First-principles data

DFT (r2SCAN) gives V_O⁰ in Pd2NiAgO6 in Cmmm a net moment change per monovacancy (ΔM_vac) of 0.04 Bohr magnetons.
r²SCAN+rVV10 gives a neutral Ag vacancy in Ag5SbS4 in Cmc21 a net moment change per monovacancy (ΔM_vac) of 0.00 Bohr magnetons.
DFT (r2SCAN) gives a neutral Ta vacancy in Ba5Ta4O15 in P-3m1 a net moment change per monovacancy (ΔM_vac) of 1 Bohr magnetons.
DFT (r2SCAN) predicts that V_O⁰ in Mg2Ge3O8 in C2/m has a net moment change per monovacancy (ΔM_vac) of 0.00 Bohr magnetons.
DFT (r2SCAN) gives V_Cu⁰ in Cu2AgAsTe4 in I-42m a net moment change per monovacancy (ΔM_vac) of 0.00 Bohr magnetons.
DFT-PBEsol gives V_Nd⁰ in IrMgNd4 in F-43m (remark: 4f moments left out) a net moment change per monovacancy (ΔM_vac) of 0.00 Bohr magnetons.
DFT (r2SCAN) predicts that a neutral Ag vacancy in Ag2HgGeSeS3 in Cm has a net moment change per monovacancy (ΔM_vac) of 0.00 Bohr magnetons.
DFT (r2SCAN) gives V_Mn⁰ in Ga4ZnMn5 in P4/mmm a net moment change per monovacancy (ΔM_vac) of 3.43 Bohr magnetons.